Q: What does optB86b-vdW give for orthorhombic germanium monosulfide?
A: The total magnetic moment per atom is 0.00 Bohr magnetons per atom.

Task: estimate the DFT-r2SCAN result for Mn1 S4 Zn3 (#121).
Answer: total magnetic moment per atom 0.00 Bohr magnetons per atom